{"formula": "trigonal La2GdPb9", "sg": "P-3m1", "xc": "HISS", "calculated band-gap energy [eV]": 0.00}